First-principles data

We ran optB88-vdW//rev-vdW-DF2 on H2O2* → 2 OH* on CH2CHCH2-precovered Ir(111) (2.9 CH2CHCH2/nm²) (slab area 1.03 × 10⁻¹⁴ cm² per cell) (remark: the same calculation in rev-vdW-DF2 missed its lab check on clean surfaces' barriers; any barrier to entering the layer is left out) and found that its Ea,app (from the gas-phase reactant) is -0.52 eV. When the reaction SiHCl3* → SiHCl2* + Cl* on Si-terminated NbSi2(10-12) precovered with 11.7 F per nm² (1.53 nm² cell) is calculated with RPBE//rev-vdW-DF2 (remark: the layer has a lower arrangement that the search missed; the barrier may be too high, as the path starts above the reactants' lowest state; the surface itself rearranges; counts from the reactant's rearranged layer; the top may be too high, as its layer is in a higher form than the reactant's; may include a further rebuilding of the surface), the Ea,app (from the gas-phase reactant) is 2.25 eV.